crystal, symmetry, theory, result
Hf8C4N, R-3m, r2SCAN meta-GGA, mean Bader charge (Hf) 1.40 e; mean Bader charge (C) -2.30 e; mean Bader charge (N) -2.00 e
La5Ir2Au, I4/mcm, r2SCAN meta-GGA, mean Bader charge (La) 1.17 e; mean Bader charge (Ir) -1.98 e; mean Bader charge (Au) -1.90 e
Pb(HF)2(AsF6)2, P-1, r2SCAN+rVV10, mean Bader charge (Pb) 1.71 e; mean Bader charge (As) 3.26 e; mean Bader charge (H) 0.76 e; mean Bader charge (F) -0.70 e
TiSbS2, C2/c, r2SCAN meta-GGA, mean Bader charge (Ti) 1.74 e; mean Bader charge (Sb) 0.40 e; mean Bader charge (S) -1.07 e
Rb2K2HgSb2, R-3m, r2SCAN+rVV10, mean Bader charge (Rb) 0.74 e; mean Bader charge (K) 0.76 e; mean Bader charge (Hg) -0.52 e; mean Bader charge (Sb) -1.23 e
Rh6In2Sn3B2, P-62m, r2SCAN meta-GGA, mean Bader charge (Rh) -0.59 e; mean Bader charge (In) 0.62 e; mean Bader charge (Sn) 0.70 e; mean Bader charge (B) 0.10 e
Ca3C3S, Cm, r2SCAN meta-GGA, mean Bader charge (Ca) 1.49 e; mean Bader charge (C) -0.98 e; mean Bader charge (S) -1.53 e
MgRuRhGe, F-43m, r2SCAN meta-GGA, mean Bader charge (Mg) 1.61 e; mean Bader charge (Ru) -0.83 e; mean Bader charge (Rh) -0.96 e; mean Bader charge (Ge) 0.18 e